## monoclinic indium(II) selenide (C2/m), electrons in the conduction band
r²SCAN + SOC results
S at carrier concentration 1e+18 cm⁻³ and T = 600 K: -541 uV/K
S at carrier concentration 1e+19 cm⁻³ and T = 600 K: -346 uV/K
S at carrier concentration 1e+20 cm⁻³ and T = 600 K: -179 uV/K
S at carrier concentration 1e+21 cm⁻³ and T = 600 K: -90 uV/K

## LaAg3Se3 (R-3), electrons in the conduction band
r²SCAN + SOC results
S at carrier concentration 1e+18 cm⁻³ and T = 600 K: -386 uV/K
S at carrier concentration 1e+19 cm⁻³ and T = 600 K: -199 uV/K
S at carrier concentration 1e+20 cm⁻³ and T = 600 K: -67 uV/K

## CdBr2 (P63mc), electrons
HSE06 + SOC results
S at carrier concentration 1e+18 cm⁻³ and T = 600 K: -420 uV/K
S at carrier concentration 1e+19 cm⁻³ and T = 600 K: -228 uV/K
S at carrier concentration 1e+20 cm⁻³ and T = 600 K: -82 uV/K

## Cu2HgSnSe2S2 (Fmm2), hole carriers
r²SCAN + SOC results
remark: The undoped crystal's own electrons and holes change the coefficient by 10 μV/K or more up to 10¹⁹ per cm³ at 300 K, up to 10²⁰ at 600 K and up to 10²⁰ at 900 K, and the second set's often at heavier doping and lower temperature too. Those values, of which some even have their sign reversed, hang on the gap, and on giving electrons and holes the same relaxation time. r2SCAN usually makes a gap too narrow. HSE06 gives these bands a gap of 0.54 eV
S at carrier concentration 1e+18 cm⁻³ and T = 600 K: -57 uV/K
S at carrier concentration 1e+19 cm⁻³ and T = 600 K: 7 uV/K
S at carrier concentration 1e+20 cm⁻³ and T = 600 K: 244 uV/K
S at carrier concentration 1e+21 cm⁻³ and T = 600 K: 122 uV/K

## Sr2CaP2 (Cmc21), hole carriers
r²SCAN + SOC results
S at carrier concentration 1e+18 cm⁻³ and T = 600 K: 619 uV/K
S at carrier concentration 1e+19 cm⁻³ and T = 600 K: 422 uV/K
S at carrier concentration 1e+20 cm⁻³ and T = 600 K: 233 uV/K
S at carrier concentration 1e+21 cm⁻³ and T = 600 K: 81 uV/K

## SrCuSeF (P4/nmm), hole carriers
HSE06 + SOC results
S at carrier concentration 1e+18 cm⁻³ and T = 600 K: 655 uV/K
S at carrier concentration 1e+19 cm⁻³ and T = 600 K: 458 uV/K
S at carrier concentration 1e+20 cm⁻³ and T = 600 K: 267 uV/K
S at carrier concentration 1e+21 cm⁻³ and T = 600 K: 107 uV/K

## CaCO3 (calcium carbonate) (P321), electrons in the conduction band
r²SCAN + SOC results
S at carrier concentration 1e+18 cm⁻³ and T = 600 K: -709 uV/K
S at carrier concentration 1e+19 cm⁻³ and T = 600 K: -511 uV/K
S at carrier concentration 1e+20 cm⁻³ and T = 600 K: -318 uV/K
S at carrier concentration 1e+21 cm⁻³ and T = 600 K: -154 uV/K

## Ti2Pt2GaSb (I-42d), hole carriers
r²SCAN + SOC results
remark: The undoped crystal's own electrons and holes change the coefficient by 10 μV/K or more up to 10¹⁸ per cm³ at 600 K and up to 10¹⁹ at 900 K, and the second set's often at heavier doping and lower temperature too. Those values hang on the gap, and on giving electrons and holes the same relaxation time. HSE06 gives these bands a gap of 1.34 eV
S at carrier concentration 1e+18 cm⁻³ and T = 600 K: 686 uV/K
S at carrier concentration 1e+19 cm⁻³ and T = 600 K: 512 uV/K
S at carrier concentration 1e+20 cm⁻³ and T = 600 K: 315 uV/K
S at carrier concentration 1e+21 cm⁻³ and T = 600 K: 132 uV/K

## SiSeS (P21/c), electrons
HSE06 + SOC results
S at carrier concentration 1e+18 cm⁻³ and T = 600 K: -702 uV/K
S at carrier concentration 1e+19 cm⁻³ and T = 600 K: -504 uV/K
S at carrier concentration 1e+20 cm⁻³ and T = 600 K: -306 uV/K
S at carrier concentration 1e+21 cm⁻³ and T = 600 K: -119 uV/K

## MgCN2 (magnesium carbodiimide) (P63/mmc), hole carriers
HSE06 + SOC results
S at carrier concentration 1e+18 cm⁻³ and T = 600 K: 736 uV/K
S at carrier concentration 1e+19 cm⁻³ and T = 600 K: 538 uV/K
S at carrier concentration 1e+20 cm⁻³ and T = 600 K: 342 uV/K
S at carrier concentration 1e+21 cm⁻³ and T = 600 K: 159 uV/K

## Ba3Sc2O5S (P4/mmm), hole carriers
HSE06 + SOC results
S at carrier concentration 1e+18 cm⁻³ and T = 600 K: 679 uV/K
S at carrier concentration 1e+19 cm⁻³ and T = 600 K: 481 uV/K
S at carrier concentration 1e+20 cm⁻³ and T = 600 K: 289 uV/K
S at carrier concentration 1e+21 cm⁻³ and T = 600 K: 127 uV/K

## orthorhombic digallium triselenide, electrons in the conduction band
r²SCAN + SOC results
S at carrier concentration 1e+18 cm⁻³ and T = 600 K: -371 uV/K
S at carrier concentration 1e+19 cm⁻³ and T = 600 K: -192 uV/K
S at carrier concentration 1e+20 cm⁻³ and T = 600 K: -116 uV/K